DFT results

| crystal | case | theory | remark | result |
|---|---|---|---|---|
| Cu substituting for Mo at the (112)[1-10] symmetric tilt grain boundary in C11b MoSi2 | one solute atom per 0.82 nm² | RPBE | not checked against measurements | free-surface minus interface segregation energy per solute atom (Rice-Wang, negative = embrittling), with the most stable site on either fracture surface -1.97 eV |
| C at the Ru(0001)/TiN(111) coincidence interface with Ti-terminated TiN | areal solute density 1/1.01 nm⁻², commensurate 16:13 surface cells, θ = 13.9°, ε(TiN) = 0.3%, 0.3% | DFT-r2SCAN | this method missed its lab check; an idealized interface, with no sites tried inside the TiN; the conductor would break within itself first | Rice-Wang strengthening energy per solute atom (positive = strengthening, negative = embrittling), solute remaining on the TiN surface 0.32 eV; W$_{sep}$(segregated) − W$_{sep}$(clean) per unit area, solute on the TiN fracture surface 0.05 J/m² |
| O impurity at the Sigma 3 (111) symmetric tilt boundary about [1$\bar{1}$0] in bcc W | Γ = 1/0.70 atoms/nm² | DFT-PBEsol | only its sign in r2SCAN was checked against measurements | free-surface minus interface segregation energy per solute atom (Rice-Wang, negative = embrittling), with the most stable site on either fracture surface -1.05 eV |
| H interstitial at the Σ5 (310)/[001] symmetric tilt GB in CoSi$_{2}$ (fluorite structure) | Γ = 1/0.89 atoms/nm² | DFT-r2SCAN | not checked against measurements; the host has moments that may be an artifact; the fracture surfaces are metastable | free-surface minus interface segregation energy per solute atom (Rice-Wang, negative = embrittling), with the solute at its as-cleaved surface site -0.61 eV; change in the Griffith work of interfacial separation due to the solute (solute left at the site where cleavage finds it) -0.11 J/m²; free-surface segregation energy from an interstitial site in bulk CoSi$_{2}$ (negative if bound), solute left where the cleavage finds it -1.45 eV |
| Si at the Σ3 (110) twist grain boundary in bcc Mo | one solute atom per 0.84 nm² | DFT-PBEsol | only its sign in r2SCAN was checked against measurements | free-surface minus interface segregation energy per solute atom (Rice-Wang, negative = embrittling), with the most stable site on either fracture surface -0.96 eV |
| Mn segregated to the coincidence interface between Cu(111) and W(110) | areal solute density 1/1.11 nm⁻², commensurate 10:8 surface cells, θ = 5.3°, ε(W) = -0.3%, -2.3% | RPBE | the same calculation in r2SCAN missed its lab check; an idealized interface, with no sites tried inside the W; the conductor would break within itself first | Rice-Wang strengthening energy per solute atom (positive = strengthening, negative = embrittling), solute remaining on the W surface 0.18 eV |
| C54 TiSi$_{2}$(001)/Ti-terminated TiN(111) coincidence interface containing interstitial H | solute coverage of one atom per 1.38 nm², surface unit cells matched 7:19, relative rotation 4.2°, -3.1% and -3.6% strain on TiN, a < b < c setting | RPBE | the same calculation in r2SCAN missed its lab check; an idealized interface, with no sites tried inside the TiN; the host has moments that may be an artifact; the interface was relaxed in a higher electronic state; the conductor would break within itself first | Rice-Wang strengthening energy per solute atom (positive = strengthening, negative = embrittling), solute remaining on the TiSi$_{2}$ surface 0.21 eV |
| Sb substituting for Si at the (101) twin boundary in C54 TiSi2 | one solute atom per 0.80 nm², with a the shortest axis and c the longest | RPBE | not checked against measurements | free-surface minus interface segregation energy per solute atom (Rice-Wang, negative = embrittling), with the solute at its as-cleaved surface site -1.78 eV |
| S at a Ni site of the [001] Σ5 (210) symmetric tilt grain boundary in C1 (CaF2-type) NiSi$_{2}$ | Γ = 1/1.30 atoms/nm² | DFT-r2SCAN | not checked against measurements; the cut leaves faces that lie above the crystal's plain ones | free-surface minus interface segregation energy per solute atom (Rice-Wang, negative = embrittling), with the solute at its as-cleaved surface site -1.39 eV; change in the Griffith work of interfacial separation due to the solute (solute left at the site where cleavage finds it) -0.17 J/m²; FS segregation energy of the solute from a substitutional site in bulk NiSi$_{2}$, solute remaining at the site exposed by cleavage (negative = bound) -4.21 eV |
| Co impurity at the Sigma 3 (111) symmetric tilt boundary about [1$\bar{1}$0] in bcc Nb | Γ = 1/0.76 atoms/nm² | RPBE | only its sign in r2SCAN was checked against measurements; a lower structure of the clean boundary exists | free-surface minus interface segregation energy per solute atom (Rice-Wang, negative = embrittling), with the solute at its as-cleaved surface site 0.48 eV |
| Cl at the (10-12)[1-210] symmetric tilt grain boundary in hcp Ru | one solute atom per 0.69 nm² | DFT-r2SCAN | only its sign was checked against measurements | free-surface minus interface segregation energy per solute atom (Rice-Wang, negative = embrittling), with the solute at its as-cleaved surface site -4.26 eV; change in the Griffith work of interfacial separation due to the solute (solute left at the site where cleavage finds it) -1.00 J/m² |
| interstitial C at the coincidence interface of tetragonal MoSi2(110) with N-terminated wurtzite AlN(000-1) | areal solute density 1/0.71 nm⁻², commensurate 4:9 surface cells, θ = 0.1°, ε(AlN) = -2.8%, -3.1% | DFT-r2SCAN | this method missed its lab check; an idealized interface, with no sites tried inside the AlN; the fracture surfaces are metastable; the conductor would break within itself first | Rice-Wang strengthening energy per solute atom (positive = strengthening, negative = embrittling), solute remaining on the MoSi$_{2}$ surface -1.62 eV; W$_{sep}$(segregated) − W$_{sep}$(clean) per unit area, solute on the MoSi$_{2}$ fracture surface -0.37 J/m² |